Crystal & Space group & System & Method & Remark & Result \\
\hline
GeS (germanium monosulfide) & No. 11 & gallium-for-germanium substitution, Δμ at the growth limit of lowest defect ΔHf & r²SCAN+rVV10 with HSE06 band edges & The perfect crystal gains by a distortion that a defect or a carrier set off in another calculation, so it is probably unstable at 0 K, and these numbers are for the undistorted form & formation energy with Fermi level at valence band top (charge +1) 0.92 eV; formation energy with Fermi level at valence band top (charge 0) 0.88 eV; formation energy with Fermi level at valence band top (charge -1) 0.93 eV \\
1T-zirconium(IV) sulfide & - & tantalum-for-zirconium substitution & r²SCAN+rVV10 with HSE06 band edges & - & transition level above valence band (+1/0) 1.38 eV; transition level below conduction band (+1/0) 0.30 eV \\
Mg2Si & Fm-3m & C on Si's site, in the growth that favours it most & r²SCAN with HSE06 band edges & - & formation energy with Fermi level at valence band top (charge 0) 1.66 eV \\
CaIr2P2 & No. 154 & (10-11) surface, terminated by half a layer of Ir over P & r²SCAN & - & outer atoms move out from slab middle (Ir) -1.02 Å \\
TaFe2 & No. 194 & (10-10) surface, terminated by Ta2Fe over 2 Fe & r²SCAN & - & tensile surface stress averaged over directions 2.2 N/m \\
Mg3Ti2Al18 & Fd-3m & (100) surface, ending in 4 Al over Al and, on the other side, ending in 2 Al over MgAl4 & r²SCAN & - & mean surface energy 1.28 J/m²; mean tensile surface stress averaged over directions 1.2 N/m \\
α-SnSe & Pnma & (101) surface, ending in half a plane of Sn over Sn & r²SCAN+rVV10 & - & surface energy 0.4 J/m2 \\
Sr2SnO4 (strontium orthostannate) & No. 64 & aluminum-for-tin substitution & r²SCAN with HSE06 band edges & further charges may be stable & emission width at 300 K (electron capture at charge 0) 0.69 eV \\
GaAl2As3 & No. 9 & arsenic vacancy, Wyckoff site 4a, (x, y, z) = (0.37, 0.42, 0.12), atomic chemical potentials minimizing the defect formation energy & r²SCAN with HSE06 band edges & further charges may be stable & formation energy with Fermi level at valence band top (charge -3) 7.95 eV \\
(Mg0.619Ni0.381)2Si & No. 225 & statistically disordered mixed crystal & r²SCAN & The cell didn't keep the structure that is given, since its atoms moved up to 2.8 Å from their sites and it was strained by 13%, so its values are those of a distorted form & formation energy -0.2 eV/atom \\
Hf0.5Zr0.5S3 & No. 11 & statistically disordered mixed crystal & HSE & - & gaps to the conduction edge at other points (Γ) 2.00 eV; gaps to the conduction edge at other points (zone-boundary point k = (0.5, 0, 0)) 2.35 eV \\
Ti0.75Ta2.25AlC2 & No. 194 & statistically disordered mixed crystal & r²SCAN & - & mean nearest neighbour distances (Ti–C) 2.16 Å; mean nearest neighbour distances (Ta–C) 2.19 Å \\
AgPO3 & P21/c & Cl on O's site, site 4e at 0.12 0.49 0.67 & HSE & - & transition level above valence band (+1/-1) 2.38 eV; transition level below conduction band (+1/-1) 1.44 eV \\
Li8Ta2O9 & No. 2 & lithium vacancy, on the 2i (0.45, 0.12, 0.26) site & r²SCAN with HSE06 band edges & - & transition level above valence band (0/-1) 1.63 eV; transition level below conduction band (0/-1) 3.94 eV \\
La2S3 & Pnma & (201) surface, ending in La (out of LaS) over half a plane of S, S (out of LaS), S, La (out of LaS), S, half a plane of S, S (out of LaS) and 4 La, from the bulk band edges & r²SCAN+rVV10 & - & electron affinity 3.9 eV \\
Sr3Al2As4 & No. 15 & lanthanum-for-strontium substitution, 4e position (0, 0.1, 0.25), grown under conditions most conducive to this defect & r²SCAN+rVV10 with HSE06 band edges & - & formation energy with Fermi level in mid gap 0.46 eV \\
V2WO6 & No. 136 & (001) surface, terminated by VO2 over WO2 & r²SCAN+U & - & computed gap at face 0.98 eV \\
CuAlSeS & No. 24 & (101) surface, terminated by Cu over Se, from the bulk band edges & HSE & - & ionization energy 6.0 eV \\
monoclinic potassium hexachlorostannate(IV) & - & (010) surface, terminated by Cl over Cl, from the bulk band edges & HSE & - & electron affinity 4.3 eV \\
In2MoO6 & P42/mnm & O vacancy, site 4f at 0.28 0.28 0, in the growth that favours it most & r²SCAN with HSE06 band edges & further charges may be stable & formation energy with Fermi level at valence band top (charge +2) -3.73 eV; formation energy with Fermi level at valence band top (charge +1) -1.73 eV \\
tetragonal rutile stannic oxide & - & defect pair of an aluminum-for-tin substitution and an indium-for-tin substitution & HSE & - & net spin moment (charge -1) 1 μB; net spin moment (charge -2) 0 μB \\
ordered Hf0.5Zr0.5O2 & No. 7 & defect pair of an aluminum-for-hafnium substitution and a fluorine-for-oxygen substitution, alloy in an ordered configuration & PBE0 & - & transition level above valence band (+1/0) 1.06 eV; transition level above valence band (0/-1) 5.81 eV; transition level above valence band (-1/-2) 5.83 eV \\
InGaZnO4 (IGZO) & No. 10 & defect pair of a zinc-on-gallium antisite and the indium vacancy, alloy in an ordered configuration & HSE & Zn_Ga–v_In(+1) can rearrange into a lower defect; the host may rearrange around Zn_Ga–v_In(+1); a lower state of Zn_Ga–v_In(+1) may be missing; Zn_Ga–v_In can rearrange into a lower defect; shallow levels aren't counted & highest stable charge 1 e \\
2H delafossite copper(I) aluminate & - & (10-11) surface, terminated by half a layer of Al over O & r²SCAN & - & surface energy 1.8 J/m2 \\
La2ScAlO6 & No. 14 & magnesium-for-scandium substitution & r²SCAN with HSE06 band edges & - & transition level above valence band (0/-1) 0.72 eV; transition level below conduction band (0/-1) 5.19 eV \\
TiGe & No. 62 & (100) surface, terminated by Ti over Ge & r²SCAN & - & work function 3.1 eV \\
alpha-germanium monotelluride & - & manganese interstitial & r²SCAN+rVV10 with HSE06 band edges & further charges may be stable & emission width at 300 K (electron capture at charge +2) 0.20 eV \\
baddeleyite-type hafnium dioxide & - & defect pair of a carbon-for-oxygen substitution and a silicon-for-hafnium substitution & HSE & C_O–Si_Hf(+6) has rearranged away from the named sites; C_O–Si_Hf(+6) may not be converged & transition level above valence band (+6/+4) 1.88 eV; transition level below conduction band (+6/+4) 3.80 eV \\
Gd(NO3)3 & No. 14 & - & r²SCAN+rVV10 & - & layer thickness between outermost nuclei 9.60 Å; layer strain when freed 0.0 %; layer spacing in the crystal 10.89 Å; shortest contact between layers 2.94 Å \\
Li3Au & Fm-3m & (100) surface, ending in LiAu over 2 Li & r²SCAN & - & work function 3.1 eV \\
Ti3SiO & No. 63 & (010) surface, terminated by half a layer of O over Ti & r²SCAN & - & tensile surface stress averaged over directions -0.4 N/m \\
ordered Hf0.25Ti0.75C & No. 221 & - & r²SCAN & - & nearest neighbours (Hf–C) 2.21 Å; nearest neighbours (Ti–C) 2.21 Å \\